Substitutional lutetium on the yttrium site (Lu<sub>Y</sub>) (6-fold site) in Co1 I12 Y7 (space group R-3) (dopant: Lu, 7.14%) was studied in HSE06, where its a equals 15.54 Å, its lattice constant c equals 10.86 Å, its ⟨d⟩ from the doped site to its 6 NNs equals 2.983 Å and its ΔV/V (per-atom volumes) equals -0.221 %.
The (1 0 0) surface plane of Mg3 Zn2 (space group Immm) (8.8-Å-thick slab) was studied in HSE06 (remark: doubtful), where its DOS within ~0.2 eV of E<sub>F</sub> equals 0.412 states/eV per atom.